Simulation summary

gas-phase dissociation RhMe(CO)2 → RhMe(CO) + CO by ωB97M-V//ωB97X-D3(BJ) (remark: not checked against measurements) -> bond strength (BDE, 0 K) 1.39 eV